First-principles data

Crystal & Symmetry & Method & Incompressibility [GPa] \\
\hline
tetragonal Ba$_{2}$BiNbO$_{6}$ & P4/mmm & CHGNet 0.3.0 (machine-learned potential) & 116 \\
SnGe & F-43m & r2SCAN & 55 \\
orthorhombic MnCoPdNi & Pmmm & PET-OMat-S (machine-learned potential) & 134 \\
monoclinic Au$_{2}$CuSn$_{3}$ & C2/m & PET-MAD-S 1.6 (machine-learned potential) & 81 \\